First-principles data

At the r2SCAN level, Br at a vacancy trap on the Ta sublattice of tantalum carbide (TaC) (Fm-3m, No. 225) (remark: not checked against measurements; the small cell strains the interstitial, raising its energy) shows a log₁₀ cv for 50% Br trapping at 100 °C (cv in vacancies per host atom) of -66.3, a log₁₀ cv for 50% Br trapping at 400 °C (cv in vacancies per host atom) of -37.1 and a log₁₀ cv for 50% Br trapping at 800 °C (cv in vacancies per host atom) of -23.5.